Computed values

Na2ReI6 (R-3), sheet, 1 layer | DFT (LDA) | CBM depth below vacuum 5.50 eV
wurtzite HgTe, (10-10) slab, 12.0 Å film | hybrid DFT (HSE06) | CBM depth below vacuum 4.26 eV; vs experiment: HgTe (F-43m): electron affinity 5.5 eV
AlB3N2P2 (#8), two-dimensional (2D) nanosheet, 1 layer | PBE+D3(BJ) | CBM depth below vacuum 3.64 eV
beta-TaNO, (001) slab, 10.3 Å film | PBE0@PBE | CBM depth below vacuum 4.18 eV
Bi2S3 (#166), two-dimensional (2D) nanosheet, 2 layers | r2SCAN+D4 | CBM depth below vacuum 5.25 eV
Ta2O5 (#12), (001) slab, 6.9 Å film | DFT (PBEsol) | CBM depth below vacuum 3.76 eV; vs experiment: Ta2O5 (phase not stated): electron affinity 3.2 eV
InGaSSe (#164), two-dimensional (2D) nanosheet, 2 layers | PBE+D3(BJ) | CBM depth below vacuum 4.57 eV
alpha-quartz GeO2 (P3121), (0001) surface, 11.5 Å film | DFT (r2SCAN) | CBM depth below vacuum 4.86 eV